## K2AuAt (P21/m)
r2SCAN+rVV10 results
calculated least direct gap: 1.49 eV
calculated band gap with spin-orbit coupling: 1.37 eV
calculated least direct gap with spin-orbit coupling: 1.45 eV

## hexagonal Zn2Ca2LiP3 (P63/mmc, hexagonal)
HSE results
calculated least direct gap: 1.66 eV
calculated band gap with spin-orbit coupling: 1.58 eV